Simulation summary

| Crystal | Symmetry | Case | Theory | Remark | Diffusion activation energy at constant vacancy concentration [eV] |
|---|---|---|---|---|---|
| AlOs | Pm-3m | nickel diffusion via vacancies, substitutional on the Os site, paired with V_Os | RPBE on r2SCAN geometries | the same calculation in r2SCAN missed its lab check; an upper bound | 2.71 |
| Ti2AlN | P63/mmc | Au migration by the vacancy mechanism, on Al's site, paired with a vacancy of Al | optB86b-vdW on r2SCAN geometries | the same calculation in r2SCAN missed its lab check | 0.73 |
| AlIr | Pm-3m | vanadium diffusion via vacancies, substitutional on the Ir site, paired with V_Ir | PBEsol on r2SCAN geometries | the same calculation in r2SCAN missed its lab check; an upper bound | 4.87 |
| NbC | Fm-3m | chromium diffusion via vacancies, substitutional on the Nb site, paired with V_Nb | optB86b-vdW on r2SCAN geometries | the same calculation in r2SCAN missed its lab check | 4.42 |
| VN | P-6m2 | nickel diffusion via vacancies, on the V sublattice, in a pair with one V vacancy | RPBE on r2SCAN geometries | the same calculation in r2SCAN missed its lab check | 1.76 |
| RuSi | Pm-3m | Ta migration by the vacancy mechanism, on Ru's site, paired with a vacancy of Ru | r2SCAN | this method missed its lab check; an upper bound | 3.42 |
| Al₂Au | Fm-3m | palladium diffusion via vacancies, substitutional on the Al site, paired with V_Al | r2SCAN | this method missed its lab check | 0.71 |
| Mo₂C | Pbcn | hafnium diffusion via vacancies, on the Mo site, paired with a V_Mo, axes a < c < b | r2SCAN | this method missed its lab check | 2.55 |
| NbSi₂ | P6₂22 | zinc diffusion via vacancies, substitutional on the Si site, paired with V_Si | RPBE on r2SCAN geometries | the same calculation in r2SCAN missed its lab check | 0.76 |
| TiC | Fm-3m | Ir migration by the vacancy mechanism, on C's site, paired with a vacancy of C | PBEsol on r2SCAN geometries | the same calculation in r2SCAN missed its lab check | 1.90 |
| MoC | P-6m2 | Na migration by the vacancy mechanism, on Mo's site, paired with a vacancy of Mo | optB86b-vdW on r2SCAN geometries | the same calculation in r2SCAN missed its lab check | 2.33 |
| MoP | P-6m2 | cadmium diffusion via vacancies, substitutional on the Mo site, paired with V_Mo | RPBE on r2SCAN geometries | the same calculation in r2SCAN missed its lab check; a structure wasn't relaxed in its final electronic state; a saddle isn't fully relaxed | 3.44 |